Task: estimate the PBE+U result for VCaNa₂F₇ in Imma.
Answer: enthalpy of formation -3.40 eV per atom

Task: estimate the rev-vdW-DF2 result for HfZrSn₂O₆ in Pmm2 (remark: doubtful: it includes the strain energy of another functional's geometry).
Answer: enthalpy of formation -2.69 eV per atom